Task: estimate the rev-vdW-DF2 result for the reaction MoCp(CO)2(NO)* → MoCp(CO)2* + NO* on Mo(110) precovered with 4.6 NH per nm² (1.75 nm² surface supercell) (remark: this method missed its lab check on clean surfaces' barriers; the saddle has no imaginary mode on a rigid slab; a lower path, on which other bonds change too, may exist).
Answer: energy of the activated complex relative to the reactant in the gas phase -4.61 eV and ΔΔE_TS (covered − clean, each vs. gas phase) 1.01 eV

Task: estimate the RPBE//rev-vdW-DF2 result for the reaction Ru(CH3)Cp(CO)2* → Ru(CH3)Cp(CO)* + CO* on Ru(0001) precovered with 7.5 CO per nm² (1.59 nm² surface supercell).
Answer: energy of the activated complex relative to the reactant in the gas phase 1.68 eV and ΔΔE_TS (covered − clean, each vs. gas phase) 2.11 eV